initially bare monoclinic HfO2(-111), then modified (O replaced by 2 Br: 3.1 per nm²), recoil ejection of Br from the surface, kick along the outward normal to the Br atom, which has 1 Br-Hf bond to the surface and is outermost, 1.31 nm² cell at 0 K by r2SCAN (remark: not checked against measurements) => energy to remove a neutral Br atom to infinity without relaxation 4.93 eV
initially adsorbate-free TiN(100) slab with F added at an areal density of 16.8 nm⁻², recoil ejection of F from the surface, kick along the outward normal to the F atom, which has 1 F-Ti bond to the surface and is outermost, 0.71 nm² cell at 0 K by RPBE on r²SCAN geometries (remark: not checked against measurements) => energy to remove a neutral F atom to infinity without relaxation 5.17 eV
Si(111) surface with every top-layer atom capped by a single F, recoil ejection of F from the surface, kick along the outward normal to the F atom, which has 1 F-Si bond to the surface and is outermost, 1.15 nm² cell at 0 K by r2SCAN (remark: this method missed its lab check on differences between elements' cohesive energies) => energy to remove a neutral F atom to infinity without relaxation 5.72 eV
one-layer-thick 2D WSe₂, recoil ejection of Se from the surface, kick 25° from the outward normal at a random open azimuth to the Se atom, which has 3 Se-W bonds to the surface and is outermost, 1.51 nm² cell at 0 K by r2SCAN (remark: not checked against measurements) => energy to remove a neutral Se atom to infinity without relaxation 5.82 eV
uncovered Mo(211) substrate, recoil ejection of Mo from the surface, kick along the outward normal to the Mo atom, which has 8 Mo-Mo bonds to the surface and is outermost, 0.97 nm² cell at 0 K by r²SCAN+rVV10 on r²SCAN geometries (remark: the same calculation in r2SCAN missed its lab check on differences between elements' cohesive energies) => energy to remove a neutral Mo atom to infinity without relaxation 7.21 eV
Si0.5Ge0.5(100)-(2×1), with one H on each dimer atom, then modified (H replaced by F: 3.3 per nm²), recoil ejection of F from the surface, kick along the outward normal to the F atom, which has 1 F-Si bond to the surface and is outermost, 1.22 nm² cell at 0 K by RPBE on r²SCAN geometries (remark: not checked against measurements) => energy to remove a neutral F atom to infinity without relaxation 5.60 eV
bare ZrN(100), recoil ejection of N from the surface, kick along the outward normal to the N atom, which has 5 N-Zr bonds to the surface and is outermost, 0.84 nm² cell at 0 K by RPBE on r²SCAN geometries (remark: not checked against measurements) => energy to remove a neutral N atom to infinity without relaxation 7.99 eV
α-cristobalite SiO2(101) with 4.9 OCH3 per nm², recoil ejection of O(CH3) from the surface, kick along the outward normal to the group O(CH3) as a whole, which has 1 O-Si bond to the surface and whose O lies 1.83 Å below the highest atom, 1.63 nm² cell at 0 K by RPBE on r²SCAN geometries (remark: not checked against measurements) => rigid separation energy of neutral O(CH₃) from the surface (no atoms relaxed) 4.85 eV
β-Si3N4(0001) with 6.0 OH and 6.0 NH per nm², recoil ejection of OH from the surface, kick along the outward normal to the group OH as a whole, which has 1 O-Si bond to the surface and whose O is outermost, 1.50 nm² cell at 0 K by PBEsol on r²SCAN geometries (remark: not checked against measurements) => rigid separation energy of neutral OH from the surface (no atoms relaxed) 6.26 eV
clean W(110) + 1.2 Cl/nm², recoil ejection of Cl from the surface, kick along the outward normal to the Cl atom, which has 3 Cl-W bonds to the surface and is outermost, 0.85 nm² cell at 0 K by r2SCAN (remark: this method missed its lab check on differences between elements' cohesive energies) => energy to remove a neutral Cl atom to infinity without relaxation 4.26 eV
clean Cu(111) + 1.5 F/nm², recoil ejection of Cu from the surface, kick along the outward normal to the Cu atom, which has 9 Cu-Cu and 1 Cu-F bonds to the surface and lies 1.40 Å below the highest atom, 0.66 nm² cell at 0 K by RPBE on r²SCAN geometries (remark: the same calculation in r2SCAN missed its lab check on differences between elements' cohesive energies) => energy to remove a neutral Cu atom to infinity without relaxation 3.31 eV
bare α-Al2O3(0001), recoil ejection of Al from the surface, kick 25° from the outward normal at a random open azimuth to the Al atom, which has 3 Al-O bonds to the surface and is outermost, 1.37 nm² cell at 0 K by r²SCAN+rVV10 on r²SCAN geometries (remark: not checked against measurements) => energy to remove a neutral Al atom to infinity without relaxation 14.54 eV